## diffusion of the Co self-interstitial along the Σ11 (113)[1-10] symmetric tilt grain boundary in fluorite CoSi2
PBEsol results
remark: not checked against measurements
E_seg relative to the same defect in bulk CoSi2 (negative = bound): 0.13 eV